Computed values

Ge4InSr2Zn3 (P-4m2) was studied in HSE12, where its mean density of states in a window of roughly ±0.4 eV centred on EF equals 0.142 states/eV per atom.

Within HSE, Co3Ge2Ru3Si (P-62m) (remark: doubtful: it relaxed to a cell whose proportions differ from the given one's by over 8%) is found to have a mean density of states in a window of roughly ±0.4 eV centred on EF of 0.324 states/eV per atom, a spin polarization around the Fermi energy of -8.91 %, a largest single-site spin moment (m_max) of 2.171 μ_B and a mixing energy relative to Ru6Ge2Si and Co6Ge2Si in the P-62m structure of -235.2 meV atom⁻¹.

The (010) face of NiPTa (Pnma) (7.1 Å film) was studied in r²SCAN+rVV10, where its surface energy per unit area equals 2.62 J/m^2.

Within PET-OMAD-S (machine-learned potential), Ba2V2O7 (C2/m) is found to have a lowest ω_opt(Γ) (< 0 if imaginary) of 28.22 1/cm.

The Ga_Zn defect in AgCuGeTe4Zn (I-4) (1 in 5) was studied in HSE, where its mean density of states in a window of roughly ±0.4 eV centred on EF equals 0.133 states/eV per atom.

Within HISS, a slab model of the (11-20) surface of Ba4CaTe5 (about 10 Å thick ({110} on the underlying cubic axes), with Pb for the outermost Ba) is found to have a calculated Eg^dir of 1.587 eV.

Within r²SCAN, Cu4S4Zr (I-42m) is found to have a V/N of 18.4 A^3/atom.

Within r²SCAN, Hf3IrAu2Al3 (P-62m) is found to have a formation energy of -0.81 eV atom⁻¹.

Ca4Au3Bi (R-3m) was studied in SOGGA, where its mean density of states in a window of roughly ±0.4 eV centred on EF equals 0.501 states/eV per atom.

Within HSE, CoNi4 (I4/m) is found to have a calculated bandgap energy of 0.00 eV.

B4FeHf (Cmmm) was studied in r²SCAN, where its a equals 7.069 angstrom, its length of lattice vector b equals 9.021 angstrom and its lattice parameter c equals 3.219 angstrom.

The (0001) face of Mn2Ni9Pt (P-3m1) (18.4 Å film) was studied in r²SCAN (remark: doubtful), where its spin polarization around the Fermi energy equals -59.10 %.